{"compound": "tetragonal BaLaAu4", "space_group": "I-4m2", "system": "Zn-on-Au substitution (site 1 of 2), 1 in 20", "method": "PET-MAD-S 1.6 (machine-learned potential)", "substitutional energy [eV]": 0.28}
{"compound": "Mg5AgZn2", "space_group": "Fmmm", "system": "Al substituting for Zn, 1 in 8", "method": "r2SCAN+SOC", "remark": "doubtful: it includes the strain energy of another functional's geometry", "substitutional energy [eV]": 0.54}
{"compound": "CrAl2", "system": "(001) film, about 12 Å thick, with In for the outermost Al", "method": "PBEsol+DMFT", "largest screened d-shell local moment in the paramagnetic phase [μB]": 3.290, "max. d-shell μ_inst [μB]": 3.560}
{"compound": "LiInI4O12", "system": "Ge-on-I substitution (site 2 of 2) in a sheet, 1 in 8", "method": "r²SCAN", "unit-cell parameter a [angstrom]": 4.805, "b-axis length [angstrom]": 6.391, "thickness d from the bottommost to the topmost atom [angstrom]": 7.438, "mean distance between the dopant and its 3 nearest neighbours [angstrom]": 1.738, "per-atom area change ΔA/A0 [%]": -2.652}